compound & space group & case & theory & electronic permittivity, as AMSET was given it \\
\hline
monoclinic Ca$_4$PBr$_5$ & C2/m & temperature: 300, bands: hse06, carriers: electrons, doping: 19 & perturbation theory (r²SCAN) & 3.6 \\
BiRhTe & P213 & - & perturbation theory (r²SCAN) & 32.4 \\